{"compound": "4H-silicon carbide", "space_group": "P6_3mc, no. 186", "system": "Cl substitutional on C adjacent to a Ga substitutional on Si (Cl(C)–Ga(Si)), 4H polytype, charge +1, spin 1/2, on the hexagonal site of C and the hexagonal site of Si, about Cs symmetry, nucleus: Si with 4 C at 1.87 to 1.90 Å, 3.15 Å from the atom with the most spin, mean of 2 alike", "method": "r2SCAN on HSE06 geometries", "net spin on the atom (in its Voronoi cell) [electrons]": 0.014}
{"compound": "o-hafnia", "space_group": "Pca2_1, no. 29", "system": "W substitutional on Hf (W(Hf)), charge +1, spin 1/2, about C1 symmetry, nucleus: Hf with 7 O at 2.02 to 2.24 Å, 3.39 Å from the atom with the most spin", "method": "DD-PBE0 on HSE06 geometries", "remark": "the electron may be partly the host's own", "net spin on the atom (in its Voronoi cell) [electrons]": 0.005}
{"compound": "ordered Hf0.5Zr0.5O2", "space_group": "Pc, no. 7", "system": "La substitutional on Zr adjacent to a Ta substitutional on Hf (La(Zr)–Ta(Hf)), polar orthorhombic phase, Hf and Zr in alternate (001) planes, charge -1, spin 1/2, about C1 symmetry, nucleus: La with 8 O at 2.25 to 2.93 Å, part of the defect, 3.74 Å from the atom with the most spin", "method": "DD-PBE0 on HSE06 geometries", "net spin on the atom (in its Voronoi cell) [electrons]": 0.001}